| formula | case | method | remark | charge state of lowest formation energy with E_F at the silicon valence band edge [e] | stable charge state at the Si CBM [e] |
|---|---|---|---|---|---|
| an O vacancy with added F near the interface of SiO2 on Si(001) (model 3) | 1.8 Å into the amorphous SiO2 from interface 1 | HISS | one site in one model; shallow levels aren't counted; its depth differs with its charge | 1 | 0.00 |